Cs₂AcLaS₃O (Pm)
functional: PBEsol
volume: 31 Å³/atom

RuIrGa₂ (P4/mmm)
functional: r²SCAN
density of states within about 0.2 eV of the Fermi level: 0.321 states/eV per atom
mean Fermi velocity: 7.067 10⁵ m/s
shear modulus (Hill average): 107.4 GPa
Young's modulus (Hill average): 280.1 GPa
elastic constant C11: 379.1 GPa
elastic constant C12: 169.6 GPa

BeO (P6₃/m)
functional: PBEsol
remark: doubtful: two programs disagree under PBEsol
mean linear thermal expansion coefficient at 300 K: 3.670 10⁻⁶/K
mean Grüneisen parameter at 300 K: 0.696
expt.: BeO (P63mc): linear thermal expansion coefficient 6.8 10⁻⁶/K (298 to 573 K, ceramic of 2.80 g/cm3), Grüneisen parameter 1.19 (298 K)

TiSnS₂Se₂ (Pm), at 6 GPa
functional: r2SCAN+D3(BJ)
lattice constant a: 5.483 Å
lattice constant b: 3.526 Å
lattice constant c: 6.267 Å
density: 5.326 g/cm³
mean distance to the nearest neighbour: 2.480 Å